First-principles data

[WC] cubic Li2LaGa (No. 225): mean Fermi velocity ⟨vF⟩ = 3.555 10⁵ m/s
[DFT (PBE)] B2 IrAl (No. 221), under 2 GPa: mean Fermi velocity ⟨vF⟩ = 4.436 10⁵ m/s, intraband plasma frequency ωp (isotropic average) = 4.375 eV, ρ × λ (directional average) = 22.96 10⁻¹⁶ Ω m²
[PW91] hexagonal Pt2SbAs (No. 187), biaxial ε∥ = +2%, (0001) plane: mean Fermi velocity ⟨vF⟩ = 7.355 10⁵ m/s
[DFT (LDA)] tetragonal Mn2SeTe (No. 115) (remark: not the ground state): mean Fermi velocity ⟨vF⟩ = 1.991 10⁵ m/s, largest local magnetic moment (spin contribution) = 4.253 μB